DFT results

Calculations on Ca2ScNbO6 (space group R3) with r²SCAN yield an elastic shear modulus of 79 GPa and a Young modulus of 203 GPa.